Simulation summary

With GGA-PBEsol, we obtain for V<sub>W</sub>[0] in W<sub>2</sub>MoSi<sub>6</sub> [C222, no. 21] (36-atom cell, from the pure elements) (remark: doubtful: it includes the strain energy of another functional's geometry) an energy of formation of 2.52 eV.
Calculations on V<sub>Se</sub>[0] (next to 2 S) in SeS [P2, no. 3] (24-atom cell, Se-rich) with DFT-LDA (remark: doubtful: it includes the strain energy of another functional's geometry) yield an energy of formation of 1.14 eV.
Calculations on V<sub>Sn</sub>[0] (next to 6 Ca and 3 Cd) in CaCdSn [P31m, no. 157] (27-atom cell, from the pure elements) with GGA-PBEsol (remark: doubtful: it includes the strain energy of another functional's geometry) yield an energy of formation of 1.62 eV.
Calculations on V<sub>O</sub>[0] (site 4 of 8) in Al<sub>2</sub>TaNbO<sub>8</sub> [Cm, no. 8] (36-atom cell, from the pure elements) with SevenNet-0 (machine-learned potential) yield an energy of formation of 5.70 eV.
Calculations on V<sub>N</sub>[0] (site 2 of 2) in BN [P-6m2, no. 187] (48-atom cell, B-rich) with SCAN (remark: doubtful: it includes the strain energy of another functional's geometry) yield an energy of formation of 5.59 eV.
Calculations on V<sub>Y</sub>[0] in YIn<sub>2</sub>N<sub>3</sub> [P-3m1, no. 164] (24-atom cell, from the pure elements) with GGA-PBE (remark: doubtful: it includes the strain energy of another functional's geometry) yield an energy of formation of 7.80 eV.
Calculations on a neutral O vacancy (site 1 of 6) in Ba3HfTi2O9 [Cm] (30-atom cell, from the pure elements) with GGA-PBEsol yield an energy of formation of 5.61 eV.
With PBE+D3(BJ), we obtain for a neutral F vacancy in L-SbOF [Pnma] (24-atom cell, from the pure elements) an energy of formation of 4.37 eV.
With r2SCAN meta-GGA, we obtain for Ti<sub>Zr</sub>[0] in ordered Zr<sub>0.5</sub>Ti<sub>0.5</sub>N [P4/mmm, no. 123] (32-atom cell, from the pure elements) (remark: doubtful: it includes the strain energy of another functional's geometry) an energy of formation of 0.07 eV.
Calculations on a neutral O vacancy (site 5 of 6) in Ba2SrTi3O9 [P4mm] (30-atom cell, from the pure elements) with GGA-PBE yield an energy of formation of 5.48 eV.
Calculations on V<sub>Al</sub>[0] (next to 1 As and 3 P) in GaAl<sub>2</sub>PAs<sub>2</sub> [P3m1, no. 156] (24-atom cell, from the pure elements) with r2SCAN+D3(BJ) (remark: doubtful: it includes the strain energy of another functional's geometry) yield an energy of formation of 5.15 eV.
With DFT-LDA, we obtain for V<sub>N</sub>[0] (site 8 of 8) in ZrGe<sub>2</sub>Si<sub>3</sub>N<sub>8</sub> [Pm, no. 6] (42-atom cell, from the pure elements) (remark: doubtful: it includes the strain energy of another functional's geometry) an energy of formation of 3.15 eV.
With GGA-PBEsol, we obtain for a neutral O vacancy (next to 2 Nb) in Ba2TiNbO6 [P4/mmm] (30-atom cell, from the pure elements) an energy of formation of 6.58 eV.
Calculations on V<sub>Si</sub>[0] (site 1 of 3) in ordered Si<sub>0.5</sub>Ge<sub>0.5</sub> [P3m1, no. 156] (under +1.5% of biaxial strain in the (0001) plane ({111} on the underlying cubic axes), 24-atom cell, Ge-rich) with SevenNet-0 (machine-learned potential) yield an energy of formation of 1.28 eV.
With PET-MAD-S 1.6 (machine-learned potential), we obtain for V<sub>Pt</sub>[0] in Pt<sub>2</sub>Si<sub>3</sub> [P6<sub>3</sub>/mmc, no. 194] (30-atom cell, Si-rich) an energy of formation of 1.32 eV.
With optB88-vdW, we obtain for Se<sub>Mo</sub>[0] in a sheet of MoSe<sub>2</sub> (36-atom cell, Se-rich) (remark: doubtful: it includes the strain energy of another functional's geometry) an energy of formation of 3.67 eV.